{"compound": "Ca2SCl2", "space_group": "No. 164", "method": "r2SCAN+D3(BJ)", "lowest optical phonon at the zone centre (negative if imaginary) [cm⁻¹]": 94.44}
{"compound": "H2InIBr4", "space_group": "No. 1", "method": "r2SCAN+D4", "volume [Å³ per atom]": 31.1}
{"compound": "SnSiS4", "space_group": "I-4", "method": "DFT-PBEsol", "bulk modulus [GPa]": 19}
{"compound": "MgZnO2", "space_group": "R3m", "system": "-0.5% biaxial strain in the (0001) plane", "method": "DFT-PBEsol", "volume [Å³ per atom]": 11.8}
{"compound": "Zn3Hg2Te5", "space_group": "R3m", "method": "PBEsol+D3(BJ)", "volume [Å³ per atom]": 29.4}
{"compound": "AgAl2AsSe2", "space_group": "No. 119", "method": "DFT-r2SCAN", "mean electron mass [electron masses]": 0.19}
{"compound": "Ta8MnMo", "space_group": "No. 2", "method": "rev-vdW-DF2", "calculated band gap [eV]": 0.00}
{"compound": "Zr3SeTe5", "space_group": "No. 156", "system": "-1.6% biaxial strain in the (0001) plane", "method": "HSE06+D3(BJ)", "calculated band gap [eV]": 0.00}
{"compound": "LuZnSn2", "space_group": "No. 129", "method": "SevenNet-0 (machine-learned potential)", "remark": "without LO-TO splitting", "top optical phonon [cm⁻¹]": 137}
{"compound": "Sc2PBi", "space_group": "No. 194", "method": "r2SCAN+SOC", "density of states within about 0.2 eV of the Fermi level [states/eV per atom]": 0.459}
{"compound": "LiBaScP2", "space_group": "I-4m2", "method": "PBEsol on HSE06 bands+SOC", "electron mobility at 300 K (mean over directions) [cm²/(V s)]": 68.70, "electron mobility at 300 K (in the basal plane) [cm²/(V s)]": 57.15, "electron mobility at 300 K (along c) [cm²/(V s)]": 91.82, "hole mobility at 300 K (mean over directions) [cm²/(V s)]": 27.20, "hole mobility at 300 K (in the basal plane) [cm²/(V s)]": 21.94, "hole mobility at 300 K (along c) [cm²/(V s)]": 37.73}
{"compound": "Rb2TlI3", "space_group": "Immm", "system": "+0.75% biaxial strain in the (001) plane", "method": "DFT-HSE06", "volume [Å³ per atom]": 49.7}
{"compound": "TaV2SiC4", "space_group": "No. 156", "system": "+1% biaxial strain in the (10-10) plane", "method": "DFT-PBEsol", "remark": "without LO-TO splitting", "top optical phonon [cm⁻¹]": 723}
{"compound": "TiCoIrAl", "space_group": "Pmmm", "system": "on the lattice of TiCoNiAl", "method": "HISS", "density of states within about 0.2 eV of the Fermi level [states/eV per atom]": 0.167, "spin polarisation near the Fermi level [%]": 82.03, "largest spin moment on one atom [μB]": 1.546}
{"compound": "WGe2", "space_group": "No. 139", "system": "-2% biaxial strain in the (001) plane", "method": "WC+SOC", "calculated band gap [eV]": 0.00}
{"compound": "LaWN2", "space_group": "No. 123", "method": "vdW-DF-C09", "lowest optical phonon at the zone centre (negative if imaginary) [cm⁻¹]": 149.1}
{"compound": "HfZr2C", "space_group": "No. 15", "method": "DFT-r2SCAN", "density [g/cm³]": 8.183, "mean distance to the nearest neighbour [Å]": 2.275, "lattice constant a [Å]": 5.662, "lattice constant b [Å]": 9.937, "lattice constant c [Å]": 5.663, "β of the conventional cell [°]": 108.2}
{"compound": "ZrGe2O6", "space_group": "No. 162", "system": "+6.75% shear strain between [11-20] and [0001]", "method": "DFT (LDA)", "calculated smallest direct gap [eV]": 3.418}
{"compound": "MgCd2ZnO4", "space_group": "R3m", "method": "DFT-PBEsol", "lowest optical phonon at the zone centre (negative if imaginary) [cm⁻¹]": 30.88}
{"compound": "ZrW2Si6", "space_group": "No. 21", "method": "DFT-r2SCAN", "remark": "doubtful", "electron-phonon coupling constant λ": 0.273, "electrons' mean free path at 300 K [nm]": 9.153}
{"compound": "Cd3Ag3Al2", "space_group": "No. 189", "method": "DFT-PBEsol", "remark": "without LO-TO splitting", "top optical phonon [cm⁻¹]": 259}
{"compound": "RbTlCuAuI4", "space_group": "C2", "method": "DFT-HSE06", "remark": "doubtful: the cell and its end members may not have kept one structure", "energy of mixing from RbTlAu2I4 and RbTlCu2I4 in the I222 structure [meV/atom]": -3.260}
{"compound": "NaTlS", "space_group": "No. 156", "method": "DFT (LDA)", "calculated smallest direct gap [eV]": 1.612}
{"compound": "Ga4N2PAs", "space_group": "No. 121", "method": "r2SCAN+SOC", "energy of formation [eV per atom]": -0.27}
{"compound": "MgLa2SnO6", "space_group": "R-3", "method": "HSE06+BSE", "refractive index at 589 nm with excitons": 2.108}
{"compound": "Sc2NiP", "space_group": "No. 38", "method": "DFT-r2SCAN", "remark": "without LO-TO splitting", "top optical phonon [cm⁻¹]": 325}
{"compound": "Nb2TiAu2", "space_group": "I4/mmm", "method": "DFT-PBEsol", "density of states within about 0.2 eV of the Fermi level [states/eV per atom]": 0.923, "shear modulus (Hill average) [GPa]": 46.62, "Young's modulus (Hill average) [GPa]": 128.8, "elastic constant C11 [GPa]": 202.6, "elastic constant C12 [GPa]": 177.6, "elastic constant C13 [GPa]": 153.7}
{"compound": "wurtzite-stannite Ag2ZnSiS4", "method": "PBEsol+D3", "lowest optical phonon at the zone centre (negative if imaginary) [cm⁻¹]": 19.46}
{"compound": "AgHg2GaSe3S", "space_group": "No. 8", "method": "GW (G₀W₀@HSE06)", "calculated band gap [eV]": 0.72}
{"compound": "SrCaZrPbO6", "space_group": "R3", "system": "+0.8% uniaxial strain along [1-100]", "method": "DFT-r2SCAN", "lattice constant a [Å]": 5.842, "lattice constant c [Å]": 14.37, "density [g/cm³]": 6.158, "mean distance to the nearest neighbour [Å]": 2.164, "shortest distance from Ca to its first shell of neighbours [Å]": 2.382, "longest distance from Ca to its first shell of neighbours [Å]": 2.477}
{"compound": "Si3C", "space_group": "R3m", "system": "at 7.5 GPa", "method": "DFT-r2SCAN", "remark": "doubtful: the k-mesh, or the interpolation on it, may be too coarse", "volume [Å³ per atom]": 13.6}
{"compound": "MnBi2O6", "space_group": "No. 162", "method": "DFT-HSE06", "remark": "not the ground state; doubtful", "shear modulus (Hill average) [GPa]": 44.01, "Young's modulus (Hill average) [GPa]": 116.4, "elastic constant C11 [GPa]": 228.8, "elastic constant C12 [GPa]": 129.5, "elastic constant C13 [GPa]": 62.50, "elastic constant C33 [GPa]": 113.8}